DFT results

1. Cu7Ni2 (P-31m), neutral Ni_Cu center (next to 6 Cu and 6 Ni), nickel-rich, 27 atoms/cell: BEEF-vdW (remark: doubtful: it includes the strain energy of another functional's geometry) defect formation energy -0.05 eV
2. Zn6S5Se (C2), (100) facet, 17.2 Å thick film: r2SCAN electron affinity 3.53 eV
3. FeCo3Pd2 (P-3m1), (10-10) surface, 4.5 Å film: HSEsol (remark: doubtful: the run may have ended in a false, metastable or unconverged electronic or spin state) net moment 1.63 μB/atom
4. InZnSr3 (Cmcm), (001) facet, 11.3 Å thick film: r2SCAN calculated band gap 0.00 eV
5. Sc4AuGa3 (P4/mmm): r2SCAN density of states within about 0.4 eV of the Fermi level 0.605 states/eV per atom
6. NaCaClBr2 (Cmcm): PET-OMat-S (machine-learned potential) lowest optical phonon at the zone centre (negative if imaginary) 23.54 cm⁻¹
7. BiYbBa2O6 (R-3): r2SCAN (remark: doubtful) density of states within about 0.4 eV of the Fermi level 1.175 states/eV per atom
8. CoAl (P3m1), Cu substituting for Co (site 2 of 4), 25% Cu: PBEsol density of states within about 0.4 eV of the Fermi level 0.855 states/eV per atom, spin polarisation near the Fermi level -37.53 %, largest spin moment on one atom 1.213 μB
9. Mg4Sn3 (Immm), (100) surface, 8.1 Å film: HSEsol (remark: doubtful: it includes the strain energy of another functional's geometry) surface energy 0.70 J/m2
10. PtRb2Te2 (Immm), (100) facet, 8.0 Å thick film: HSE06 calculated band gap 0.00 eV
11. CdZnCs2As2 (P-4m2): HSE06 energy of mixing from CsCdAs and CsZnAs in the P4/nmm structure 20.07 meV/atom
12. Tl2MgSiTe3Se (Cm): r2SCAN transverse speed of sound in a polycrystal 1.405 km/s, elastic Debye temperature 147.5 K
13. GaAg2Ca4 (R-3m): HSE06 density of states within about 0.2 eV of the Fermi level 0.465 states/eV per atom
14. L12 Rh3Nb, Cu_Rh center, with 4.17% copper: r2SCAN+D3(BJ)-ATM density of states within about 0.4 eV of the Fermi level 0.610 states/eV per atom
15. CdAg2SiSeTe3 (Cm), (010) facet, 17.5 Å thick film: r2SCAN ionization energy 5.41 eV
16. Y4CSe2 (Cmmm): r2SCAN lattice constant a 8.026 Å, lattice constant b 11.23 Å, lattice constant c 3.874 Å, density 4.997 g/cm³, mean distance to the nearest neighbour 2.601 Å, mean distance from Se to its 6 nearest neighbours 2.814 Å
17. Sn4CdHg3Se8 (R3m): LDA (remark: doubtful: it includes the strain energy of another functional's geometry) energy of mixing from SnHgSe2 and SnCdSe2 in the R3m structure -0.194 meV/atom
18. VHf2S4Te2 (C2/m): rVV10 net moment 0.17 μB/atom
19. Ta5Nb4Pt (P4/mmm): PBEsol lowest optical phonon at the zone centre (negative if imaginary) 38.48 cm⁻¹
20. Ga2Au2CaSr (P-3m1), (11-20) facet, 9.1 Å thick film: r2SCAN work function 3.32 eV
21. La3PtTe2 (I4/mmm), (100) surface, 8.9 Å film: rev-vdW-DF2 (remark: doubtful: it includes the strain energy of another functional's geometry) surface energy 0.88 J/m2
22. ScPdP (Pnma), (001) surface, 14.9 Å film: r2SCAN work function 3.02 eV
23. NiPd2Pt2Fe4, (100) thin film, around 11 Å in thickness, indices relative to the ordered structure's axes: PBEsol lattice constant a 3.631 Å, lattice constant b 6.011 Å, mean distance to the nearest neighbour 2.514 Å, height between the outermost atoms 9.512 Å
24. SnRhZrLi (F-43m), Ni_Rh center, 1-in-8 replacement: vdW-DF-C09 (remark: doubtful: the moment doesn't fit the electron count, so bands are partly filled on this k-mesh) net spin moment of the cell 0.629 μB, largest spin moment on one atom 0.085 μB
25. Ru5TaSi4 (P4/mmm), (110) facet, 8.2 Å thick film: vdW-DF-C09 work function 4.71 eV
26. D019 Co3Mo: r2SCAN density of states within about 0.4 eV of the Fermi level 0.712 states/eV per atom, spin polarisation near the Fermi level 1.70 %, largest spin moment on one atom 0.817 μB
27. LiNa2TeF (P4/mmm): HSE06 (remark: doubtful: the cell and its end members may not have kept one structure) energy of mixing from Na3TeF and Li3TeF in the Pm-3m structure 40.73 meV/atom
28. Ir3Ru (Pm-3m), (111) facet, 11.0 Å thick film: r2SCAN work function 5.38 eV
29. β-W-type InNb3, Ir_In center, 1-in-8 replacement: HISS density of states within about 0.4 eV of the Fermi level 0.861 states/eV per atom
30. TiHf2Se2Te4 (C2/m), free-standing 2D crystal, 1L: LDA density of states within about 0.2 eV of the Fermi level 0.287 states/eV per atom
31. digallium pentatelluride (Cmc2_1), free-standing 2D crystal, 1L: rVV10 ionization energy 5.06 eV
32. Li2KAs (R-3m), (11-20) facet, 11.0 Å thick film: HISS calculated band gap 1.18 eV